DFT results

reaction Ru(cymene)(chd)* → Ru(cymene)* + chd* on Ru(10-15) precovered with 5.9 CO per nm², 1.69 nm² cell, chd: 1,3-cyclohexadiene, cymene: p-cymene / harmonic transition-state theory on RPBE//rev-vdW-DF2 (remark: any barrier to entering the layer is left out; may be too fast, as any rise to the separated fragments isn't counted) / log10 of the reactive sticking probability at 300 °C, assuming no blocking by the layer -21.8
amorphous InGaZnO$_{4}$ with 6.9 OH/nm², band of the bend of OH bonded to Ga and In (one mode per cell) at the reacting site after the step O-H* + O-SiMe2(NMe2)* → (O)2SiMe2* + HNMe2 (earlier: SiMe2(NMe2)2 binds at O-H and loses NMe2 as HNMe2), simulation cell of 1.2 nm² / r2SCAN+rVV10 (remark: such values missed their lab check in r2SCAN+rVV10; one small patch, and a learned potential made the glass; the product may have lower forms) / harmonic frequency 984 cm-1 / harmonic frequency ω of the deuterated analog (D for H) 735 cm-1
the reaction Mo(PF3)6* → Mo(PF3)5* + PF3* on Mo(110) precovered with 4.6 N per nm², 1.75 nm² cell / rev-vdW-DF2 (remark: this method puts whole depositions too far uphill; the layer rearranges into a higher form than its reference, and a lower one may exist; an adsorbed state may be short-lived; the search may have missed a lower arrangement of the layer) / ΔE of reaction with adsorbates at infinite separation -2.07 eV
amorphous Al$_{2}$O$_{3}$ with an OH coverage of 7.2 nm⁻², etch step *Al + *OH + HI(g) → *Al-I + H2O(g) (HI turning OH into H2O), cell area 1.11 nm² / r2SCAN+rVV10 (remark: one patch of a glass that a learned potential made; other bonds change too; the saddle covers only a later part of the step; the surface is metastable, as it has a lower form) / interatomic Al-I distance in the activated complex (bond made by the reaction) 3.16 angstrom / interatomic O-H distance in the activated complex (bond made by the reaction) 0.98 angstrom / I-H separation at the saddle point (bond broken in the reaction) 2.51 angstrom / O-Al separation at the saddle point (bond broken in the reaction) 1.87 angstrom / lower bound on the imaginary frequency of the transition state 18 cm-1